Computed values

Within DFT (LDA), monoclinic LaAlNb<sub>2</sub>O<sub>8</sub> (space group P2) (remark: doubtful) is found to have a mean electron mass of 4.01 m_e.

trigonal SrCu<sub>2</sub>Se<sub>2</sub> (space group P-3m1) was studied in DFT (r2SCAN), where its mean electron mass equals 0.13 m_e.

orthorhombic Lu<sub>2</sub>Cu<sub>2</sub>SrPbSe<sub>6</sub> (space group Amm2) was studied in DFT (PBEsol), where its mean electron mass equals 0.58 m_e.

Within r2SCAN+SOC, monoclinic BeZnTe<sub>2</sub> (space group Cm) is found to have a mean electron mass of 0.41 m_e.

trigonal YAgSe<sub>2</sub> (space group P-3m1) was studied in optB88-vdW, where its mean electron mass equals 0.62 m_e.

Within r2SCAN+D4, monoclinic Sr<sub>4</sub>BiBr<sub>5</sub> (space group C2/m) is found to have a mean electron mass of 0.37 m_e.

A nanosheet of trigonal boron monoselenide (space group P-3m1) (1L nanosheet) was studied in LDA+SOC (remark: doubtful), where its mean electron mass equals 0.31 m_e.

Cs2Rb2TeSSe4 (space group Cm) was studied in DFT (PBEsol), where its mean electron mass equals 0.47 m_e.